Calculated properties

Ba3Zr2VO9 (C2/m)
functional: r2SCAN+U
formation energy from the elements: -3.41 eV per atom